First-principles data

[r2SCAN ΔSCF on r2SCAN+rVV10 geometries] OH-terminated amorphous InGaZnO4 (6.9 OH nm⁻²), N atom (in C8H18N2W; bonded to C and W) of the adsorbed product of the step O-H* + O-W(NtBu)2(NMe2)* → (O)2W(NtBu)2* + HNMe2 (earlier: W(NtBu)2(NMe2)2 binds at O-H and loses NMe2 as HNMe2), coverage = 0.86/nm2 (remark: not checked against measurements; one small patch, and a learned potential made the glass; the surface is metastable, as it has a lower form; the product may have lower forms): core-level N 1s binding-energy shift (relative to N bonded to C and W in gaseous W(NtBu)2(NMe2)2) = -0.06 eV, initial-state part of the N 1s shift (relative to N bonded to C and W in gaseous W(NtBu)2(NMe2)2) = 0.63 eV, final-state (screening) part of the N 1s shift (relative to N bonded to C and W in gaseous W(NtBu)2(NMe2)2) = -0.69 eV
[HSE06 at r2SCAN's lattice] w-aluminum nitride, lithium at the aluminum position adjacent to interstitial hydrogen (Li_Al–H_i), charge -1, C3v symmetry, local vibrational mode: the highest of 2, mainly a stretch of N-H: harmonic vibrational frequency = 3621 1/cm
[DFT-r2SCAN] H at an interstitial site near the interface of nitrided SiO2 on 4H-SiC(11-20), 0.2 Å into the 4H-SiC from interface 1, bonded to 1 N at charge +1, bonded to 1 Si at charge -1 (remark: one site in one model; shallow levels aren't counted): q(E_F = E_VBM), 4H-SiC = 1 e, stable charge q for a Fermi energy at the 4H-SiC conduction-band edge = -1 e
[DFT-r2SCAN] In-Ga-Zn oxide (amorphous, 10:1:1 metal atomic ratio), In atom (bonded to 6 O; to 5 O without the defect; 2.31 Å from the defect) at interstitial H (charge -1; as a hydroxyl; nearest metals In at 2.3 Å, Zn at 2.4 Å, In at 2.5 Å, In at 2.7 Å and In at 2.9 Å) (remark: such values missed their lab check, which had only other elements; a learned potential made the glass; it may ionize in a larger cell; metals trap two of the electrons, and in HSE06 such forms are almost never as stable as charge +1; includes a lasting rearrangement of the glass): ¹¹⁵In quadrupole coupling C_Q (eQV_zz/h) = 370 MHz, asymmetry η_Q of the quadrupole coupling tensor = 0.38
[PBEsol on r2SCAN geometries] TaN (tantalum nitride) (#187), rhodium diffusion via vacancies, replacing tantalum, with a tantalum-site vacancy as its partner (remark: the same calculation in r2SCAN missed its lab check): activation energy of diffusion at a fixed vacancy concentration = 2.82 eV
[DFT-r2SCAN] In-Ga-Zn oxide (amorphous, 1:2:1 metal atomic ratio), O atom (bonded to 1 In and 3 Ga; 4.00 Å from the defect) at interstitial H (charge -1; as H on metal; nearest metals Zn at 1.6 Å, Zn at 1.8 Å, Zn at 2.9 Å, In at 3.3 Å and Ga at 3.5 Å) (remark: such values missed their lab check; a learned potential made the glass; usually not the lowest form at this charge; includes a lasting rearrangement of the glass): NQCC C_Q for ¹⁷O = 4.09 MHz, asymmetry η_Q of the quadrupole coupling tensor = 0.50
[rev-vdW-DF2] (CH3)3CNH2(ads) → CH3C(CH2)(CH3)NH2(ads) + H(ads) on Me-amd-precovered (2.5 nm⁻²) Rh(111), 1.57 nm² cell, Me-amd: N,N'-dimethylacetamidinate: d_TS(C-H), breaking bond = 1.53 angstrom, abs(ν_imag) at the TS, rigid slab = 916 1/cm, net Bader charge of the adsorbate at the transition state = 0.08 e, zero-point energy correction to the forward activation energy = -0.15 eV
[r2SCAN+rVV10] α-cristobalite SiO2(101) with 4.9 single silanols per nm², reaction O-Ta(NMe2)4* → O-Ta(NMe2)2(NMeCH2)* + HNMe2 (hydrogen transfer between ligands; following O-H* + Ta(NMe2)5 → O-Ta(NMe2)4* + HNMe2; the grafted Ta is bonded to one O of the surface), 1.63 nm² cell: highest occupied orbital energy E_HOMO of the unreacted slab (vacuum level at zero) = -5.08 eV, energy of the slab's lowest unoccupied state relative to the vacuum level before reaction = -1.26 eV, out-of-plane dipole moment change per cell from the starting surface to the transition state (outward positive) = -0.16 e Å
[HSE06 ΔSCF on r2SCAN+rVV10 geometries] clean (001) face of HfO2 in the monoclinic phase, C atom (in C6H16NSi; bonded to H, N and 2 C; one of 2 alike) of reacted SiH3(NiPr2) (split into C6H16NSi (on Hf and O) and H (on Hf)), coverage = 0.95/nm2 (remark: its lab check passed, but had no case like this; the surface is metastable, as it has a lower form; other products may be lower): E_B(C 1s) (adsorbate-free surface E_vac = 0, calibrated to one experimental line) = 291.32 eV
[DFT-PBEsol] NH2/NH-terminated β-Si3N4(0001) (6.0 NH2 nm⁻², 6.0 NH nm⁻²), band of the C-C stretch of CH2 bonded to C and Si (mixed with the C-C stretch of CH3 bonded to C; rock of CH3 bonded to C; the lower in wavenumber of 2 such; one mode per cell) at the reacting site after the step N-H* + Si(nPr)(OMe)3 → N-Si(nPr)(OMe)2* + MeOH, slab model with a cell area of 1.5 nm² (remark: such values missed their lab check in r2SCAN+rVV10; the product may have lower forms): harmonic frequency = 886 1/cm
[DFT-r2SCAN] bixbyite indium oxide (#206), zirconium at the indium position adjacent to interstitial fluorine (Zr_In–F_i), charge 0, on the In site with 6 O at 2.13 to 2.23 Å, atom: Zr with 6 O at 2.07 to 2.21 Å and 1 F at 2.12 Å, part of the defect: QTAIM atomic charge of Zr in the ground state = 2.68 e
[DFT-HSE06] interstitial C near the interface of amorphous Al2O3 on amorphous InGaZn4O7, 5.5 Å into the amorphous Al2O3 from interface 2, bonded to 1 Al + 2 O at charge +2 (remark: one site in one model; shallow levels aren't counted): thermodynamically stable charge state for all Fermi levels in the gap of amorphous InGaZn4O7 = 2 e